| crystal | system | theory | computed gap between filled and empty levels [eV] |
|---|---|---|---|
| AuInSe2 | neutral Au-on-Se antisite (4-fold site) in a sheet, 36-atom cell | PBEsol | 0.000 |